Simulation summary

LiInSSe (space group I212121) by r²SCAN -> lattice constant a 5.784 Å, lattice constant b 5.907 Å, lattice constant c 11.47 Å, density 3.946 g/cm³, mean distance to the nearest neighbour 2.484 Å, shortest distance from Se to its first shell of neighbours 2.551 Å